First-principles data

Formula, Space group, Functional, Remark, Result
copper(II) fluorosulfate, P-1, r2SCAN+U+rVV10, -, nearest neighbours (S–O) 1.43 Å; nearest neighbours (S–F) 1.56 Å; nearest neighbours (Cu–O) 1.97 Å
Sc8NiCu2, C2/m, DFT-r2SCAN, -, mean Bader charge (Sc) 1.16 e; mean Bader charge (Ni) -3.36 e; mean Bader charge (Cu) -2.96 e
Ra2ZrTiO6, Fm-3m, DFT-HSE06, -, calculated least direct gap 3.84 eV; calculated band gap with spin-orbit coupling 3.68 eV; calculated least direct gap with spin-orbit coupling 3.68 eV
LaAlSn, I41md, DFT-r2SCAN, -, "electrons per atom (filled shells, Sn 5s) 1.2; band centre from the Fermi level (filled shells, Sn 5s) -8.58 eV; electrons per atom (filled shells, Sn 5p) 2.9; band centre from the Fermi level (filled shells, Sn 5p) -3.13 eV"
Na2OsBr6, P21/c, r2SCAN+rVV10, -, electron density of states mass 14 m_e; effective density of conduction states at 300 K 1.3e+21 per cm³; distance to the next conduction band of its spin 0.00 eV; hole mass 7.4 m_e; hole density of states mass 7.3 m_e; effective density of valence states at 300 K 4.9e+20 per cm³
CaHfAsP, R3m, DFT-r2SCAN, -, field gradient Vzz (P) -0.63 ×10²¹ V/m²; field gradient's asymmetry (P) 0.00
Cs4Ce3AgS8, R-3m, r2SCAN+rVV10, -, mean Bader basin volume (Cs) 35.8 Å³; mean Bader basin volume (Ag) 21.1 Å³; mean Bader basin volume (Ce) 19.2 Å³; mean Bader basin volume (S) 31.5 Å³
TaNb2Ge, I-4, DFT-r2SCAN, -, mean interband ε2 from 800 to 2500 nm 48
Hf10FeSb5, I422, DFT-r2SCAN, -, formation energy -0.5 eV/atom
Na3Y2UTe6, C2/m, r2SCAN+rVV10, -, calculated band gap 0.4 eV
Hf3Rh4Cu, Pmmm, DFT-r2SCAN, -, mean Bader basin volume (Hf) 12.6 Å³; mean Bader basin volume (Rh) 19.3 Å³; mean Bader basin volume (Cu) 12.6 Å³
KF2, C2, DFT-HSE06, -, calculated least direct gap 4.43 eV
EuIrGe2, Cmcm, DFT-r2SCAN, -, elastic constant (C44) 38.0 GPa; elastic constant (C55) 22.0 GPa; elastic constant (C66) 29.7 GPa
Zr6TiSb2, P-62m, DFT-r2SCAN, -, absorption of a small sphere in water (400 to 700 nm) 15 μm²/μm³; absorption of a small sphere in water (700 to 1350 nm) 4.1 μm²/μm³
ScRu3Ga2, Cmmm, DFT-r2SCAN, "metallic, and in good metals electrons carry most of the heat", bulk over shear modulus 2.17; longitudinal sound speed 5.69 km/s; transverse sound speed 3.04 km/s; mean sound speed 3.40 km/s; Debye temperature 415 K; minimum lattice thermal conductivity 1.1 W/(m K)
Ta6NiAl2, P-62m, DFT-r2SCAN, -, mean Bader charge (Ta) 0.35 e; mean Bader charge (Ni) -1.65 e; mean Bader charge (Al) -0.22 e
Li2TcI6, R-3, r2SCAN+rVV10, -, electron effective mass 3.10 m_e
Bi3InMo2O12, C2/c, DFT-r2SCAN, -, distance to the next valence band 0.00 eV
Ra2Cu2NpS5, C2/m, DFT-r2SCAN, -, energy above hull 0.0 meV/atom; cohesive energy 4.66 eV/atom; density 6.64 g/cm³; formation energy with spin-orbit coupling -1.669 eV/atom
Tl2Pb3Br8, C2/m, r2SCAN+rVV10, -, formation energy -1.0 eV/atom
TiVGeC, P63mc, DFT-r2SCAN, -, log moment slope with log volume 3.30; hydrostatic bulk modulus 178 GPa
YAg2Al2, I4/mmm, DFT-r2SCAN, -, shear modulus 30.8 GPa; Young's modulus 82.7 GPa; Poisson ratio 0.34; density 5.97 g/cm³; hydrostatic bulk modulus 87.2 GPa; universal anisotropy index 0.42
Mg3HfPt4, Pmma, DFT-r2SCAN, -, elastic constant (C44) 61.4 GPa; elastic constant (C55) 39.8 GPa; elastic constant (C66) 65.7 GPa
Cs2HgPb, Cmcm, DFT-r2SCAN, -, electron effective mass 0.68 m_e